First-principles data

PtAg in P4/nmm, no. 129, (110)-oriented surface, slab thickness = 5.9 Å by HSE06 (remark: doubtful: it includes the strain energy of another functional's geometry) → surface energy 1.4 J/m²
TiPd<sub>3</sub>Zn<sub>2</sub> in P4/mmm, no. 123, (110)-oriented surface, slab thickness = 8.1 Å by HSE06 → density of states within about 0.2 eV of the Fermi level 0.363 states/eV per atom, spin polarisation near the Fermi level 9.92 %, largest spin moment on one atom 1.218 μB